Computed values

- zinc-blende gallium arsenide, Zr incorporated on the Ga sublattice, N↑ − N↓ equivalent to 0 μB at q = +1 and 1 μB at q = 0: hybrid DFT (HSE06) (remark: such barriers missed their lab check, and real ones can be far lower) ΔEb for electron capture, q = +1 (classical, from potential energy curves along the configuration coordinate) 0.16 eV, Marcus barrier height for electron trapping at the defect with charge +1 0.15 eV
- monoclinic hafnium oxide, complex of an O vacancy and interstitial H, O site with Hf coordination number 4 and average bond distance 2.20 Å, supercell moment 0 μB for charge -1, 1 μB for charge -2: HISS (remark: such barriers missed their lab check, and real ones can be far lower) ΔEb for electron capture, q = -1 (classical, from potential energy curves along the configuration coordinate) 0.05 eV, Marcus barrier height for electron trapping at the defect with charge -1 0.05 eV
- diamond cubic Si in Fd-3m, Te on Si's site next to interstitial C, net spin 0 μB at charge +2 and 1 μB at charge +1: DFT (r2SCAN) (remark: the carrier changes its orbital on the way; such barriers missed their lab check, and real ones can be far lower) classical hole capture barrier at charge +1 from the configuration coordinate diagram 0.34 eV, ΔEb for h⁺ capture (Marcus), initial charge state +1 0.06 eV
- β-Si3N4 in P63/m, C on Si's site next to Hf on Si's site, net spin 0 μB at charge -2 and 1 μB at charge -3: HISS (remark: it has rearranged away from the named sites; such barriers missed their lab check, and real ones can be far lower) ΔEb for electron capture, q = -2 (classical, from potential energy curves along the configuration coordinate) 0.08 eV, Marcus barrier height for electron trapping at the defect with charge -2 0.05 eV
- wurtzite aluminum nitride, Mo incorporated on the Al sublattice, N↑ − N↓ equivalent to 4 μB at q = -1 and 5 μB at q = -2: DD-r2SCAN (remark: such barriers missed their lab check, and real ones can be far lower) ΔEb for electron capture, q = -1 (classical, from potential energy curves along the configuration coordinate) 0.00 eV, Marcus barrier height for electron trapping at the defect with charge -1 0.00 eV
- monoclinic gallium oxide, P incorporated on the O sublattice, O site with Ga coordination number 3 and average bond distance 1.91 Å, supercell moment 1 μB for charge 0, 0 μB for charge -1: DD-r2SCAN (remark: one charge is never the lowest (negative U); such barriers missed their lab check, and real ones can be far lower) ΔEb for electron capture, q = 0 (classical, from potential energy curves along the configuration coordinate) 0.14 eV, Marcus barrier height for electron trapping at the defect with charge 0 0.13 eV
- α-alumina, As incorporated on the Al sublattice, N↑ − N↓ equivalent to 1 μB at q = -1 and 0 μB at q = -2: HISS (remark: such barriers missed their lab check, and real ones can be far lower) ΔEb for electron capture, q = -1 (classical, from potential energy curves along the configuration coordinate) 0.17 eV, Marcus barrier height for electron trapping at the defect with charge -1 0.08 eV
- B4 zinc oxide, Ir incorporated on the Zn sublattice, N↑ − N↓ equivalent to 2 μB at q = +1 and 3 μB at q = 0: DD-r2SCAN (remark: a lower electronic state was found; one vibration describes it poorly; from an extrapolated curve; such barriers missed their lab check, and real ones can be far lower) ΔEb for electron capture, q = +1 (classical, from potential energy curves along the configuration coordinate) 0.47 eV, Marcus barrier height for electron trapping at the defect with charge +1 0.16 eV, classical hole capture barrier at charge 0 from the configuration coordinate diagram 0.90 eV, ΔEb for h⁺ capture (Marcus), initial charge state 0 0.06 eV
- rutile titanium dioxide in P42/mnm, #136, O vacancy, N↑ − N↓ equivalent to 1 μB at q = +1 and 2 μB at q = 0: HISS (remark: depends on the cell's size; the host also self-traps holes; from an extrapolated curve; such barriers missed their lab check, and real ones can be far lower) classical hole capture barrier at charge 0 from the configuration coordinate diagram 1.30 eV, ΔEb for h⁺ capture (Marcus), initial charge state 0 1.25 eV
- monoclinic ZrO2 in P21/c, Mg on Zr's site, net spin 0 μB at charge 0 and 1 μB at charge -1: HISS (remark: a lower electronic state was found; one charge is never the lowest (negative U); one vibration describes it poorly; the host also self-traps holes; such barriers missed their lab check, and real ones can be far lower) classical hole capture barrier at charge -1 from the configuration coordinate diagram 0.65 eV
- cubic yttrium oxide, Al incorporated on the Y sublattice, Y site with O coordination number 6 and average bond distance 2.28 Å, supercell moment 1 μB for charge +1, 0 μB for charge 0: hybrid DFT (HSE06) (remark: the carrier changes its orbital on the way; the host also self-traps holes; from an extrapolated curve; such barriers missed their lab check, and real ones can be far lower) classical hole capture barrier at charge 0 from the configuration coordinate diagram 0.01 eV
- wurtzite gallium nitride, complex of In incorporated on the Ga sublattice and a Ga vacancy, N↑ − N↓ equivalent to 3 μB at q = 0 and 2 μB at q = -1: DD-r2SCAN (remark: the spin is unsure; from an extrapolated curve; such barriers missed their lab check, and real ones can be far lower) ΔEb for electron capture, q = 0 (classical, from potential energy curves along the configuration coordinate) 1.02 eV